Simulation summary

compound, symmetry, theory, mean atomic volume [Å³ per atom]
NaBiTi2O6, Amm2, r2SCAN+rVV10, 11.7